LuScCu2O2Se2 (space group P4mm), -4.5% uniaxial deformation along [110]; RS-DDH; theoretical lowest direct band-gap energy E_dir 2.141 eV; median optical transition energy 6.097 eV